First-principles data

β-Si₃N₄, palladium dopant on a silicon site (Pd_Si), ground-state structure at each charge state q by r2SCAN (remark: the spin is unsure; not checked against measurements) -> trap level E_t − E_v (−1/0) 1.07 eV, pressure coefficient of ε(0/-1) − E_V 23 meV/GPa, pressure derivative of the (0/-1) level depth below the conduction-band minimum -9 meV/GPa
Hf₀.₅Zr₀.₅O₂/SiO₂ bilayer on (001) silicon, O atom (bonded to 1 Si at 1.61 Å and 1 Zr at 2.04 Å with an angle of 157°; 0.9 Å into the amorphous SiO2 from the SiO2/Hf0.5Zr0.5O2 interface nearest the channel's upper face) in a stack by HSE06 (remark: one small model of the interface) -> q_IAO(O) in the ground state -0.89 e
reaction TiI4* + Si* → TiI3* + SiI* on Si-terminated C54-TiSi2(111) by harmonic transition-state theory on RPBE//rev-vdW-DF2 -> log10(k_rev/s⁻¹) at 300 °C, per site at unit coverages 4.9
gaseous Hf(NCO)4⁺, doublet, cation of: tetrakis(isocyanato)hafnium by ωB97X-D3(BJ) -> shortest Hf–N bond length (central atom to ligand) 1.981 Å, maximum centre-to-ligand Hf–N distance 2.081 Å, smallest N–Hf–N valence angle 75 °, θ_max(N–Hf–N) 116 °
gas-phase oxidative addition Rh(MeCp) + NH3 → RhH(MeCp)(NH2) by transition-state theory with Eckart tunneling on PBE0-D3(BJ)//ωB97X-D3(BJ) (remark: the same calculation in ωB97M-V missed its lab check on rates; needs a change of spin, so may be far slower; may be far slower at low pressure) -> log10 of the high-pressure-limit rate constant (cm³ molecule⁻¹ s⁻¹) for the triplet pathway at 100 °C -14.2, log10 of the high-pressure-limit rate constant (cm³ molecule⁻¹ s⁻¹) for the triplet pathway at 200 °C -14.0, log10 of the high-pressure-limit rate constant (cm³ molecule⁻¹ s⁻¹) for the triplet pathway at 300 °C -13.8, log10 of the high-pressure-limit rate constant (cm³ molecule⁻¹ s⁻¹) for the triplet pathway at 400 °C -13.7
an isolated pair of neutral Mn and Kr atoms, lowest electronic state found, relative to the separate atoms by scalar-relativistic MP2 (remark: not checked against measurements) -> pair potential V(r) at r = 1.4 Å 23.05 eV, pair potential V(r) at r = 1.6 Å 11.54 eV, pair potential V(r) at r = 1.8 Å 6.058 eV, pair potential V(r) at r = 2 Å 3.316 eV, pair potential V(r) at r = 2.2 Å 1.899 eV, pair potential V(r) at r = 2.4 Å 1.139 eV
InGaZnO₄ in a low-density amorphous state at 5.53 g/cm³, In atom (bonded to 4 O; to 5 O without the defect; 2.51 Å from the defect) at an O vacancy holding one H (charge -1; as H on metal; the missing O was bonded to 4 In; nearest metals In at 1.9 Å, In at 2.0 Å, In at 2.5 Å, In at 2.7 Å and Ga at 3.6 Å) by HSE06 on r²SCAN geometries (remark: such values missed their lab check, which had only other elements; a learned potential made the glass; metals trap two of the electrons, and in HSE06 such forms are almost never as stable as charge +1; includes a lasting rearrangement of the glass) -> indium-115 quadrupolar coupling C_Q 289 MHz
gas-phase reaction Si(NHtBu)4 → Si(NH2)(NHtBu)3 + Me2C=CH2 by transition-state theory on PBE0-D3(BJ) (remark: not checked against measurements) -> log10(k∞/s⁻¹) at 200 °C -17.0, log10(k∞/s⁻¹) at 300 °C -11.7, log10(k∞/s⁻¹) at 400 °C -8.0
Zn substituting for one Rh atom in the first layer of the Rh(100) surface by rev-vdW-DF2 (remark: this method missed its lab check on pure metals) -> formation energy of substitutional Zn on the Rh site (referenced to the elemental solids) -1.10 eV, E_seg (vs. equivalent site 3.7 Å deep, negative when this site is preferred) -0.76 eV
Ta (Im-3m, No. 229), exchange of a solute Nb atom with a neighboring Ta vacancy, d = 2.86 Å, Δ(x, y, z) = (0.5, 0.5, 0.5) in fractional coordinates by PBEsol (remark: not checked against measurements) -> migration barrier 0.61 eV
bare Ru(0001), Ti atom (in I3Ti; bonded to 3 I, and to 3 Ru of the surface) of reacted TiI4 (split into I3Ti (on Ru) and I (on Ru)), coverage 0.99 per nm² by RPBE ΔSCF on r²SCAN+rVV10 geometries (remark: not checked against measurements; other products may be lower; less sure for a transition metal in a compound) -> core-level Ti 2p3/2 binding-energy shift (relative to Ti bonded to 4 I in gaseous titanium tetraiodide, after adding the adsorbate-free surface's work function) -3.80 eV
a free-standing (110) film of 8 cation layers cut from zinc blende (F-43m) GaN, indexed on a 4.5 × 4.5 × 4.5 Å cell, bare by r²SCAN+rVV10 (remark: the same calculation in HSE06 missed its lab check; the k-mesh can miss a band edge) -> ionisation potential from the bulk valence band maximum averaged over the two faces 6.16 eV
bulk ZnO (P63mc) in which lanthanum occupies 2.78% of the zinc positions (impurity density 1.2×10²¹ cm⁻³), periodic dopants in the neutral charge state, lattice vectors of the r2SCAN-relaxed undoped host, spin-orbit effects omitted by HSE06 on r²SCAN geometries (remark: not checked against measurements) -> shift of the valence band maximum on doping, referenced to the host atomic cores -0.015 eV, band-unfolding weight of the VBM state 90 %, proportion of the VBM wavefunction residing on La 0.1 %, change in CBM energy due to doping, with the host atom cores as reference -0.076 eV, Bloch character retained by the conduction band edge 94 %, La share of the CB edge 1.1 %
m-Hf₀.₅Zr₀.₅O₂ (-111) slab in vacuum (P21/c, 3 cation layers), Hf and Zr ordered in alternating planes, 4 × (O → 2 F) per face per 44 Å² surface cell by one-shot HSE06 on r²SCAN+rVV10 orbitals and geometries (remark: not checked against measurements; the k-mesh can miss a band edge) -> mean ionization potential (IP) of the top and bottom surfaces 10.74 eV, average electron affinity (EA) of the top and bottom surfaces 4.59 eV, theoretical band gap E_g (counting any surface states) 6.15 eV
polar orthorhombic (Pca21) ZrO2 with Gd on 6.25% of the cation sites, Si on 3.12% of the cation sites and compensating vacancies on 1.56% of the O sites, stress-free, one quasi-random Zr29Gd2SiO63 cell, single domain, axis 1 the long one and 3 along the polarization as counted from fluorite by LDA (remark: not checked against measurements) -> piezoelectric charge constant d31 2.9 pm/V, piezoelectric charge constant d32 -3.6 pm/V, piezoelectric charge constant d15 4.3 pm/V, piezoelectric charge constant d24 14.4 pm/V
fcc Cu Σ17(410)[001] STGB with a solute Si atom, on the most open Cu site of the GB, 1 solute/0.79 nm² by r2SCAN (remark: this method missed its lab check) -> segregation energy relative to a substitutional site in bulk Cu (negative = favorable segregation) 0.31 eV
clean Si₀.₇₅Ge₀.₂₅(001)-(2×1) surface of a layer commensurate with the silicon lattice (−1.0% in-plane strain), reaction AsH3(g) → AsH2* + H* (dissociative adsorption) at the two atoms of one dimer (bare Ge and bare Ge), surface cell area 2.36 nm² by transition-state theory on r²SCAN+rVV10 (remark: this method missed its lab check on barriers; one random arrangement of the alloy) -> log₁₀ of the rate of crossing the barrier from the gas, per free site, in s⁻¹, at p = 1 Torr and T = 400 °C 3.0, log₁₀ of the rate of crossing the barrier from the gas, per free site, in s⁻¹, at p = 1 Torr and T = 600 °C 2.9, log₁₀ of the rate of crossing the barrier from the gas, per free site, in s⁻¹, at p = 1 Torr and T = 800 °C 2.9, log₁₀ of the rate of crossing the barrier from the gas, per free site, in s⁻¹, at p = 1 Torr and T = 1000 °C 2.9
amorphous WO3 with 4.1 OH per nm² (a model of tungsten's native oxide), reaction O-H* + HfCl4 → O-HfCl3* + HCl at a full inhibitor layer of acetic acid (bound by AcOH + OH* → C2H3O2* + H2O; 3.4 per nm²), 1.46 nm² cell by optB88-vdW//r²SCAN+rVV10 (remark: not checked against measurements; one patch of a glass that a learned potential made) -> ΔE, separated reactants → adsorbed products -0.78 eV, reaction energy from the separated reactants to the separated products -0.42 eV
Rb3Cu8Se6 (C2/m), r2SCAN structure, axes b < c < a by LAK + Boltzmann transport with a constant mean free path (remark: the same calculation in r2SCAN missed its lab check; so anisotropic that a polycrystal's value can lie far from the mean) -> apparent carrier concentration from the magnitude of the mean Hall coefficient at 295 K 1.05 ×10²² cm⁻³, carrier Hall mobility normalised to a mean free path of 1 nm at 295 K 1.08 cm2/V·s
C at the asymmetric 31° grain boundary (-5 -3 4)/(-3 2 1) in θ-CuAl2, lowest arrangement found, 3.63 solute atoms per nm² by r²SCAN + Landauer transport (remark: this method missed its lab check on pure metals' clean boundaries; the solute changed the boundary's structure; a lower structure may exist) -> solute-induced increase in specific grain boundary resistance 0.234 fΩ m², specific resistance 1.23 fΩ m², mean electron reflectivity seen from the (-5 -3 4) grain 54.6 %, mean electron reflectivity seen from the (-3 2 1) grain 53.1 %, Landauer conductance divided by cross-sectional area 0.4370 ×10¹⁵ S/m²
InN (P63mc), C on In's site at the I1 stacking fault on (0001), charge +1 by PBEsol on r²SCAN geometries (remark: not checked against measurements) -> dopant segregation energy at the site closest to the fault plane, taken from the side of the polar fault with the lower dopant energy, negative values meaning segregation is favored 0.168 eV, minimum segregation energy over sites near the planar fault, for the side of the polar fault on which the defect has the lower energy, negative if bound to the fault -0.001 eV
amorphous oxide with a metal composition of In:Ga:Zn = 2:2:1, O atom (of a hydroxyl; neighbours Ga at 1.89 Å (which has 4 O), Zn at 2.15 Å (5 O); H at 0.967 Å; 0.97 Å from the defect) at interstitial H (charge +1; as a hydroxyl; nearest metals Ga at 2.3 Å, Zn at 2.6 Å, Ga at 2.9 Å, In at 3.1 Å and Ga at 3.2 Å) by LAK with a full core hole on r²SCAN geometries (remark: such values missed their lab check; a learned potential made the glass; includes a lasting rearrangement of the glass) -> chemical shift of the O K absorption edge onset vs. the same atom with the defect absent 1.08 eV, ΔE_centroid (O K-edge XAS, relative to the same atom without the defect) 0.66 eV
complex of MoO₂F₂ with atomic hydrogen that precedes the gas-phase abstraction yielding MoO₂F and HF, spin doublet by r²SCAN-D4//ωB97X-D3(BJ) (remark: not checked against measurements) -> enthalpy at 298 K with respect to the infinitely separated reactants -1.4 kJ/mol
intermediate of the gas-phase ligand exchange Rh(C2H4)2Cp + Al(CH3)3 → Rh(C2H4)2(CH3) + Al(CH3)2Cp, singlet, both breaking and forming bonds present by r²SCAN-D4//ωB97X-D3(BJ) (remark: not checked against measurements) -> enthalpy at 298 K with respect to the infinitely separated reactants 23.7 kJ/mol